Calculated properties

r²SCAN gives oxygen vacancy (V_O) in amorphous indium silicon zinc oxide with In:Si:Zn = 3:1:2 (n = 23 electron-trap sites, E_F = E_CBM) (remark: a learned potential made the glass; not checked against measurements) a site fraction with stable q = +2 of 83 % and a site fraction with stable q = 0 of 17 %.